crystal & system & theory & remark & substitutional-solute segregation energy to the WSi$_{2}$ fracture surface from bulk WSi$_{2}$ (negative for favorable segregation) [eV] \\
\hline
Al_W substitutional defect at the coincidence-site interface of tetragonal-phase WSi$_{2}$(110) and Ti-terminated TiN(111) & one solute atom per 0.71 nm², matched at 4:9 surface cells, rotated by 0.2°, TiN strained by 1.2% and 0.4% & DFT (r2SCAN) & not checked against measurements; an idealized interface, with no sites tried inside the TiN; the conductor would break within itself first & -3.61 \\